Ru₂O₂I₃Br in C2 by r2SCAN+rVV10 -> ρ 6.131 g/cm3, average nearest-neighbour interatomic distance 2.264 Å, lattice constant a 5.396 Å, b-axis lattice constant 12.93 Å, lattice constant c 5.404 Å, conventional unit-cell parameter β 93.33 deg
La₂ScO₂ in I4/mmm by DFT-r2SCAN -> ρ 4.237 g/cm3, average nearest-neighbour interatomic distance 2.694 Å, lattice constant a 4.026 Å, lattice constant c 17.16 Å, average distance from the Sc site to its 20 nearest neighbors 4.370 Å
PbLaAgSe3 in P21/m by DFT-r2SCAN -> ρ 6.761 g/cm3, average nearest-neighbour interatomic distance 2.873 Å, lattice constant a 8.748 Å, b-axis lattice constant 4.270 Å, lattice constant c 9.280 Å, conventional unit-cell parameter β 101.8 deg
Y₃MnO in P4/mbm by DFT-r2SCAN -> ρ 5.199 g/cm3, average nearest-neighbour interatomic distance 2.543 Å, lattice constant a 6.635 Å, lattice constant c 4.899 Å, average distance from the Mn site to its 8 nearest neighbors 3.204 Å
Pd₆Ga in R3̄ by DFT-r2SCAN -> ρ 11.25 g/cm3, average nearest-neighbour interatomic distance 2.539 Å, lattice constant a 11.43 Å, lattice constant c 2.773 Å, average distance from the Ga site to its 8 nearest neighbors 2.597 Å
Ca₂ZnSO₆ in R3̄ by DFT-PBEsol -> ρ 4.514 g/cm3, average nearest-neighbour interatomic distance 1.851 Å, lattice constant a 5.280 Å, lattice constant c 12.51 Å, average distance from the S site to its 6 nearest neighbors 1.685 Å
In3AlAs4 in Cm, P1 order with 46% unlike pairs by DFT-r2SCAN -> ρ 5.170 g/cm3, average nearest-neighbour interatomic distance 2.539 Å, lattice constant a 13.92 Å, b-axis lattice constant 8.457 Å, lattice constant c 10.10 Å, conventional unit-cell parameter β 133.5 deg
CdN₄H₈Cl₂ in C2/m by DFT-HSE06 -> ρ 2.534 g/cm3, average nearest-neighbour interatomic distance 1.299 Å, lattice constant a 9.282 Å, b-axis lattice constant 8.277 Å, lattice constant c 4.388 Å, conventional unit-cell parameter β 105.9 deg
Zr₃SSe₂Te₃ in P3m1 by r2SCAN+rVV10 -> ρ 5.586 g/cm3, average nearest-neighbour interatomic distance 2.736 Å, lattice constant a 3.873 Å, lattice constant c 19.37 Å, average distance from the Zr site to its 6 nearest neighbors 2.781 Å
Mg₃LuAl₂N₃O₃ in C2/m by DFT-r2SCAN -> ρ 5.519 g/cm3, average nearest-neighbour interatomic distance 2.028 Å, lattice constant a 9.539 Å, b-axis lattice constant 4.358 Å, lattice constant c 6.009 Å, conventional unit-cell parameter β 109.3 deg
CuAgAl2S3Te in Cm by DFT-HSE06 -> ρ 4.263 g/cm3, average nearest-neighbour interatomic distance 2.361 Å
ZnYAlSeTe₃ in P1 by DFT-PBEsol -> ρ 5.095 g/cm3, average nearest-neighbour interatomic distance 2.548 Å, lattice constant a 5.665 Å, b-axis lattice constant 5.773 Å, lattice constant c 6.751 Å, average distance from the Y site to its 4 nearest neighbors 3.007 Å
Cu₂Bi₂ZrO₄SeS in Cmcm by DFT-r2SCAN -> ρ 8.153 g/cm3, average nearest-neighbour interatomic distance 2.318 Å, lattice constant a 5.323 Å, b-axis lattice constant 23.36 Å, lattice constant c 5.315 Å, average distance from the Zr site to its 8 nearest neighbors 2.256 Å
RuGe in P6/mmm by DFT-r2SCAN -> ρ 8.714 g/cm3, average nearest-neighbour interatomic distance 2.546 Å, lattice constant a 5.382 Å, lattice constant c 3.959 Å, average distance from the Ru site to its 10 nearest neighbors 2.621 Å
V₂O in P3̄m1 by DFT-r2SCAN -> ρ 6.249 g/cm3, average nearest-neighbour interatomic distance 2.077 Å, lattice constant a 2.678 Å, lattice constant c 5.043 Å, average distance from the V site to its 3 nearest neighbors 2.077 Å
BaCuTeO₆ in P3̄1c by DFT-r2SCAN -> ρ 5.330 g/cm3, average nearest-neighbour interatomic distance 2.010 Å, lattice constant a 5.140 Å, lattice constant c 11.56 Å